Calculated properties

We ran r2SCAN+rVV10 on Y5Ge3N in P63/mcm and found that its net magnetization is 0.00 μB per atom.
We ran rev-vdW-DF2 on As3Se2 in C2/m and found that its volumetric mass density is 4.63 g/cc, its energy relative to competing phases is 122 meV atom⁻¹ and its DOS at the Fermi level is 0.01 per eV per atom.